Calculated properties

In2Pd3Zr in P4/mmm, No. 123 by r²SCAN => electronic DOS at the Fermi energy 0.27 per eV per atom
ZnPt6Mg5 in Immm, No. 71 by r²SCAN => electronic DOS at the Fermi energy 0.28 per eV per atom
SnCo2Sc6 in Immm, No. 71 by r²SCAN => electronic DOS at the Fermi energy 0.55 per eV per atom
LaSr3Si8 in P-4m2, No. 115 by r²SCAN => electronic DOS at the Fermi energy 0.26 per eV per atom
Ca2Ir3PdGe4 in P-4m2 by r²SCAN => electronic DOS at the Fermi energy 0.57 per eV per atom
Ti2Ba3O6 in I4/mmm, No. 139 by r2SCAN+U => electronic DOS at the Fermi energy 0.15 per eV per atom
Al2Zn5Au5 in R-3m, No. 166 by r²SCAN => electronic DOS at the Fermi energy 0.23 per eV per atom
Y5CTe4 in I4, No. 79 by r2SCAN+rVV10 => electronic DOS at the Fermi energy 0.60 per eV per atom
Zn16IrSc2 in R3m, No. 160 by r²SCAN => electronic DOS at the Fermi energy 0.40 per eV per atom
filled beta-manganese Co2Mo3N by r²SCAN => electronic DOS at the Fermi energy 0.73 per eV per atom
Zn2Ag5La5 in C2/m, No. 12 by r²SCAN => electronic DOS at the Fermi energy 0.85 per eV per atom
AlGaIr2Co2Hf2 in P-4m2, No. 115 by r²SCAN => electronic DOS at the Fermi energy 0.27 per eV per atom
Ca2Pd3Ga4 in Cmce by r²SCAN => electronic DOS at the Fermi energy 0.44 per eV per atom
PuAg2CaS4 in I-4m2, No. 119 by r²SCAN => electronic DOS at the Fermi energy 0.42 per eV per atom
NdMnSi2 in Cmcm by r²SCAN => electronic DOS at the Fermi energy 0.31 per eV per atom
MnAl in Pnma by r²SCAN => electronic DOS at the Fermi energy 0.42 per eV per atom
Ca19Ba in P4/mmm, No. 123 by r²SCAN => electronic DOS at the Fermi energy 1.26 per eV per atom
NiSbO2 in R-3m, No. 166 by r2SCAN+U => electronic DOS at the Fermi energy 0.20 per eV per atom
MgHf4Ir5 in P4/mmm by r²SCAN => electronic DOS at the Fermi energy 0.50 per eV per atom
PtIr2La4 in I-42d, No. 122 by r²SCAN => electronic DOS at the Fermi energy 0.17 per eV per atom
CrTiGe in Pnma, No. 62 by r²SCAN => electronic DOS at the Fermi energy 0.53 per eV per atom
Ni3Y2 in Cmce, No. 64 by r²SCAN => electronic DOS at the Fermi energy 0.64 per eV per atom
InCu4Pd7 in P-1, No. 2 by r²SCAN => electronic DOS at the Fermi energy 0.38 per eV per atom
SnPd4Mg2Ca in R-3m, No. 166 by r²SCAN => electronic DOS at the Fermi energy 0.32 per eV per atom